First-principles data

Compound; Symmetry; System; Functional; E_g (RPBE) [eV]
Co2O2(SO4)·2H2O; I-4; compare: mixture; RPBE; 1.25
rubidium nickel manganese bromide (Rb2NiMnBr6); Fm-3m; compare: mixture; RPBE; 0.58
Sc4Rh7Ge6; Im-3m; compare: mixture; RPBE; 0.00
PbMnO3; R-3m; compare: structure; RPBE; 1.09
Gd(OH)3; P21; compare: structure; RPBE; 3.42